AgCoSiGe in Pmc2₁ / r2SCAN+rVV10 (remark: doubtful: it includes the strain energy of another functional's geometry) / ΔE_mix vs. Pmc21 CoAgSi₂ and Pmc21 CoAgGe₂: -6.314 meV per atom